With r2SCAN+rVV10, we obtain for the reaction La-O + H2O → La-OH + H-O of one molecule with one La-O bond in non-crystalline LaAlO₃ (at one 2.5 Å bond picked for a low transition state, with the attacked La bonded to 6 O, and the leaving O to 1 Al and 3 La at angles of 91°, 111° and 141° to the bond, at the transition state) (remark: a learned potential made the glass; other bonds change too; the attacked bond doesn't fully break) a Bader effective charge of the La being attacked of 2.16 e, a q_Bader(leaving O) of -1.50 e, a Bader charge on the O atom of the molecule of -1.36 e and a Bader charge of the transferred hydrogen of 0.63 e.